Simulation summary

According to PBEsol, triclinic RaSnCl3F3 (space group P1) (remark: doubtful: the cell and its end members may not have kept one structure) has a ΔE_mix vs. R-3 RaSnF6 and R-3 RaSnCl6 of 16.01 meV atom⁻¹.
According to PBEsol, RaSnCl5F (space group Cm) (remark: doubtful: the cell and its end members may not have kept one structure) has a ΔE_mix vs. R-3 RaSnF6 and R-3 RaSnCl6 of 0.976 meV atom⁻¹.